Calculated properties

We ran MACE-MPA-0 (machine-learned potential) on RhPdZnAl (No. 99) (at 3 GPa) (remark: without LO-TO splitting) and found that its maximum zone-center phonon frequency (no LO-TO splitting) is 306 1/cm.
When TiAl3Co4 (No. 229) is calculated with PET-OMat-S (machine-learned potential), the G_VRH is 70.08 GPa, the VRH Young's modulus is 185.1 GPa, the highest Γ-point phonon frequency of the simulation cell is 364.1 1/cm, the alloy formation enthalpy from the Pm-3m parent compounds TiCo and AlCo is -23.56 meV per atom, the Poisson's ratio (Voigt–Reuss–Hill average) is 0.320 and the polycrystalline P-wave velocity is 6.482 km/s.
We ran MACE-MPA-0 (machine-learned potential) on YNiAl5 (No. 123) and found that its volume is 17.3 Å3/atom.
When Ti2Ta (No. 63) (cell parameters taken from Ti2V) is calculated with HSE06 (remark: doubtful: the k-mesh, or the interpolation on it, may be too coarse), the density of states N(E) averaged over approximately EF ± 0.2 eV is 0.704 states/eV per atom.
When Cd4SSeTe2 (No. 156) is calculated with r²SCAN, the harmonic mean of the directional hole effective masses is 0.254 mₑ.
We ran mBEEF on Mg4SSe2Te (No. 115) (remark: doubtful) and found that its harmonic mean of the directional hole effective masses is 0.736 mₑ.
We ran TASK on LiCd2GaS4 (No. 121) (-3% equibiaxial strain in (001)) and found that its theoretical minimum direct band gap is 3.451 eV.
We ran PET-MAD-S 1.6 (machine-learned potential) on Ba2Au3Si (No. 25) and found that its volume is 27.9 Å3/atom.
We ran r²SCAN on SrZrPt2 (No. 123) and found that its lowest optical phonon frequency at Γ (imaginary shown as negative) is 70.15 1/cm.
We ran r²SCAN on Hf3TaP4 (No. 156) and found that its density of states N(E) averaged over approximately EF ± 0.2 eV is 0.316 states/eV per atom.
We ran HSEsol on ZnNb2B6 (P6/mmm) and found that its lowest optical phonon frequency at Γ (imaginary shown as negative) is 126.0 1/cm.
When BaCdGa2Al (I-4m2) is calculated with PBEsol (remark: without LO-TO splitting), the maximum zone-center phonon frequency (no LO-TO splitting) is 225 1/cm.